compound	system	theory	force on tin directed back towards the surface at 89.61 fs [eV/Å]	force on tin directed back towards the surface at 110.61 fs [eV/Å]	force on tin directed back towards the surface at 134.61 fs [eV/Å]
bare rutile-type SnO₂(110)	recoil ejection of Sn from the surface, PKA: Sn with 5 Sn–O bonds to the surface, depth from topmost atom: 1.59 Å, E_PKA = 16.08 eV, direction: outward normal, cell: 1.29 nm², temperature: 0 K, one trajectory	r²SCAN molecular dynamics	3.01	1.44	0.83